Crystal, Space group, System, measured, Method, Remark, Average electron effective mass [m0]
scheelite-type calcium molybdate, I4_1/a, "+2.25% shear, axes [110] and [001]", -, vdW-DF2, -, 2.62
CdS, P63mc, -, CdS (phase not stated): electron mass 0.2 m_e (isotropic), DFT (PBEsol), -, 0.11
K2Ga2As3, P2_1/c, -, -, GAM, -, 0.17
C10H8N2S2, P2_1/c, under an applied pressure of 3 GPa, -, HISS, -, 1.02
C13H12Cl2N2OZn, P-1, -, -, vdW-DF-cx, doubtful, 6.49
carbon dioxide-III, Cmce, under an applied pressure of 2 GPa, -, r2SCAN+D3(BJ), -, 0.74
Na2FeC5N6H4O3, Pnnm, -2% equibiaxial strain in (001), -, DFT-LDA, -, 8.80
ScGe2SbTe5, P3m1, under an applied pressure of 2 GPa, -, hybrid DFT (HSE06), -, 0.29
Si2N2O, Cmc21, +1.2% shear strain between [100] and [010], -, DFT (PBEsol), -, 0.46
Zn4SnGeO8, C2/m, -, -, DFT (r2SCAN), -, 0.25
beta-cristobalite silicon dioxide, I-42d, "+2.4% biaxial strain parallel to (100), zero out-of-plane strain", "SiO2 (amorphous): electron mass 0.5 m_e (film, tunnelling effective mass, thermally grown thin oxide, Fowler-Nordheim tunnelling)", SCAN+rVV10, -, 0.55
PbCdSTe, R3m, -, -, DFT (r2SCAN), -, 0.18
Sc2InSbO6, R3, -, -, LAK, -, 1.76
C22H12Te4, P-1, -, -, r2SCAN+rVV10, doubtful, 2.87
Sc6WO12, R-3, -, -, DFT (PBEsol), doubtful, 4.04
Pb2CdBeS4, P3m1, -, -, DFT-LDA, -, 0.87